Computed values

crystal	symmetry	theory	remark	result
kappa-carbide AlFe3C	-	r2SCAN	doubtful	shear modulus (Hill average) 89.11 GPa; Young's modulus (Hill average) 228.4 GPa; elastic constant C11 351.7 GPa; elastic constant C12 85.90 GPa; elastic constant C44 67.84 GPa; Poisson's ratio (Hill average) 0.282
monoclinic tungsten molybdenum oxide (WMoO6)	Pc	PET-OMat-S (machine-learned potential)	-	shear modulus (Hill average) 60.56 GPa; Young's modulus (Hill average) 138.6 GPa; Poisson's ratio (Hill average) 0.144
trigonal intermetallic Cu7Au2Zn3	P321	PET-OMAD-S (machine-learned potential)	-	shear modulus (Hill average) 35.93 GPa; Young's modulus (Hill average) 99.14 GPa; highest zone-centre vibration of the computed cell 229.9 cm⁻¹; energy of mixing from Cu3Zn and Au3Zn in the P-6m2 structure -14.69 meV/atom; Poisson's ratio (Hill average) 0.380; longitudinal speed of sound in a polycrystal 4.088 km/s
Na3As2PH18	P-3m1	PET-OMat-S (machine-learned potential)	-	shear modulus (Hill average) 7.17 GPa; Young's modulus (Hill average) 19.14 GPa; highest zone-centre vibration of the computed cell 1964 cm⁻¹; energy of mixing from NaPH6 and NaAsH6 in the R-3m structure -1.361 meV/atom